DFT results

AlGa2NiRu2Ti3 (Amm2, No. 38) / MVS / near-Fermi-level density of states (DOS, window half-width ≈ 0.4 eV) 0.603 states/eV per atom
Sn2Pt3 (Cmcm, No. 63) / r2SCAN+D3(BJ)-ATM / near-Fermi-level density of states (DOS, window half-width ≈ 0.4 eV) 0.365 states/eV per atom
Sc4PSe2S (P2/m), neutral Se-on-S antisite, 32-atom cell / GGA-PBEsol / near-Fermi-level density of states (DOS, window half-width ≈ 0.4 eV) 0.444 states/eV per atom
W3Se2 (I4/mmm, No. 139) / TPSS / near-Fermi-level density of states (DOS, window half-width ≈ 0.4 eV) 0.749 states/eV per atom